First-principles data

Calculations on titanium nitride (TiN) (+1.5% [110] uniaxial strain, lateral dimensions fixed) with LDA (remark: without LO-TO splitting) yield a highest Γ-point phonon frequency of 551 cm⁻¹.
Calculations on orthorhombic PbZnSSe (Pmm2, #25) with PET-OMat-S (machine-learned potential) (remark: without LO-TO splitting) yield a highest Γ-point phonon frequency of 229 cm⁻¹.